Simulation summary

At the DFT (r2SCAN) level, Cr1 Ge3 Ti4(101) (I4/mcm, no. 140) (t<sub>film</sub> = 6.6 Å) (remark: doubtful) shows a magnetization M of 0.0 Bohr magnetons per atom.
According to DFT (r2SCAN), Cu1 Ni1(001) (C2/m, no. 12) (t<sub>film</sub> = 12.7 Å) has a magnetization M of 0.2 Bohr magnetons per atom.
According to hybrid DFT (HSE06), Co1 Fe1 Mn2(100) (I4/mmm, no. 139) (t<sub>film</sub> = 3.4 Å) has a magnetization M of 3.3 Bohr magnetons per atom.
At the PBEsol+SOC level, B12 Pu1(001) (Fm-3m, no. 225) (t<sub>film</sub> = 7.4 Å) shows a magnetization M of 0.3 Bohr magnetons per atom.
According to LAK, 1T-Li<sub>2</sub>NiO<sub>2</sub> has a magnetization M of 0.4 Bohr magnetons per atom.
According to hybrid DFT (HSE06), Co1 F8 Mg2 Zn1 (P-1, no. 2) has a magnetization M of 0.2 Bohr magnetons per atom.
At the DFT (r2SCAN) level, a (001) slab of Cu3 Ni1 Pt2 (~11 Å thick, indexed on the ordered crystal's axes, outermost Cu replaced by Fe) shows a magnetization M of 0.8 Bohr magnetons per atom.
According to DFT (PBEsol), Heusler Co<sub>2</sub>MnGa(110) (t<sub>film</sub> = 4.0 Å) has a magnetization M of 1.3 Bohr magnetons per atom.
At the DFT (PBEsol) level, Al2 Ge2 Tb1(11-20) (P-3m1, no. 164) (t<sub>film</sub> = 8.4 Å) shows a magnetization M of 1.2 Bohr magnetons per atom.
According to rev-vdW-DF2, the (110) surface of Mn2FeGa (F-43m) (8.0 Å film) (remark: doubtful) has a magnetization M of 0.9 Bohr magnetons per atom.
According to MS-B86bl, the (010) surface of PbFe2HfO6 (Pmn21) (11.1 Å film) (remark: not the ground state) has a magnetization M of 1.0 Bohr magnetons per atom.
According to DFT (r2SCAN), Au3 V2 (P4/nmm, no. 129) (remark: doubtful: the cells may be in different spin or electronic states, so their differences needn't come from the stated change) has a magnetization M of 0.6 Bohr magnetons per atom.
According to DFT (PBEsol), Ir2 O9 Sr4 (P-3m1, no. 164) has a magnetization M of 0.3 Bohr magnetons per atom.
At the DFT (PBEsol) level, Fe3 Ni7(110) (C2/m, no. 12) (t<sub>film</sub> = 13.4 Å) shows a magnetization M of 1.3 Bohr magnetons per atom.
According to DFT (LDA), a (11-20) slab of O1 V1 (approx. thickness 9 Å, Se instead of the outermost O) has a magnetization M of 0.0 Bohr magnetons per atom.
At the DFT (LDA) level, the (010) surface of FeN2 (Pnnm) (9.1 Å film) shows a magnetization M of 0.2 Bohr magnetons per atom.
At the hybrid DFT (HSE06) level, Ag1 Mn1 O2 (C2/m, no. 12) (remark: not the ground state) shows a magnetization M of 1.0 Bohr magnetons per atom.
At the DFT (PBEsol) level, Co1 F6 K2 (Fm-3m, no. 225) shows a magnetization M of 0.1 Bohr magnetons per atom.
According to DFT (r2SCAN), a (101) slab of Cu2 V1 (~10 Å slab cut parallel to {331} of the cubic parent structure, with Au occupying the outermost Cu sites) has a magnetization M of 0.3 Bohr magnetons per atom.
According to mBEEF, the (110) surface of MnRuNiGa (F-43m) (8.3 Å film) has a magnetization M of 1.1 Bohr magnetons per atom.
At the hybrid DFT (HSE06) level, a two-dimensional crystal of Fe1 O6 Pd2 (P-31m, no. 162) (2-layer) shows a magnetization M of 0.2 Bohr magnetons per atom.
At the DFT (PBEsol) level, Co3 Rh2(101) (I4/mmm, no. 139) (t<sub>film</sub> = 7.7 Å) shows a magnetization M of 1.2 Bohr magnetons per atom.
At the PBEsol+SOC level, B1 Fe1 Ta1(10-10) (P-62m, no. 189) (t<sub>film</sub> = 5.1 Å) shows a magnetization M of 0.2 Bohr magnetons per atom.
According to hybrid DFT (HSE06), Eu2 In3 Zn1 (Cm, no. 8) has a magnetization M of 2.3 Bohr magnetons per atom.